Calculated properties

With HSE06-D3(BJ), we obtain for the band of the bend of OH bonded to Hf and Si (the lower in wavenumber of 2 such; one mode per cell) at the reacting site after the step (O)2HfCl2* + H2O → (O)2HfCl(OH)* + HCl (earlier: HfCl4 binds at O-H and loses Cl as HCl, then the grafted group loses Cl as HCl to another O-H) on amorphous SiO2 surface model (OH coverage = 4.1 nm⁻²) (A_cell = 1.5 nm²) (remark: not checked against measurements; one small patch, and a learned potential made the glass; the product may have lower forms; less sure, as it couples to atoms that were held) an infrared intensity (per cell, field normal to the surface) of 14 km/mol.